First-principles data

Task: estimate the r2SCAN meta-GGA result for Zn on Al's site in Al8SbAs7 [F-43m] (an ordered alloy, on the 16e site with 3 As + 1 Sb neighbours at a mean 2.49 Å).
Answer: d_min(Zn–As), q = 0 2.40 angstrom and displacement of Zn from the lattice site in charge state 0 0.17 angstrom